1. AgOF (P-1): DFT-r2SCAN volume per atom 15 Å³ per atom